PBEsol+D3(BJ)-ATM gives the (001) face of Ba2P (Fd-3m) (6.6-Å-thick slab) (remark: doubtful) a vacuum work function of 2.3 eV.

LDA gives the (001) face of Bi2Te2Se (P21/m) (11.9-Å-thick slab) a valence band maximum below the vacuum level of 4.5 eV.

optB88-vdW predicts that silicon-site arsenic (site 6 of 8) in Ni3Co2Mo2Si8 (R3m) (1 of 24 replaced) (remark: doubtful: it includes the strain energy of another functional's geometry) has an energy of substitution of 0.3 eV.

rSCAN gives GaRhHfMg (F-43m) a theoretical E_gap of 0.0 eV.

vdW-DF-cx gives silicon-site antimony in SiSTe (P-1) (1 of 12 replaced) (remark: doubtful) a cell spin magnetic moment of 0.056 μ_B and a highest spin magnetic moment among all atomic sites of 0.015 μ_B.

PET-OMat-S (machine-learned potential) predicts that silicon-site antimony in CuAg2SiS4 (I-4) (1 of 4 replaced) has an energy of substitution of 1.5 eV.

r2SCAN gives the (001) face of AlCu4WTi2 (P21/m) (11.3-Å-thick slab) a surface energy of 2.1 J/m^2.

LDA gives the neutral calcium vacancy in CaB2H8 (P42/m) (44-site supercell, all Δμ = 0 relative to the elemental phases) (remark: doubtful: it includes the strain energy of another functional's geometry) an energy of formation of 9.2 eV.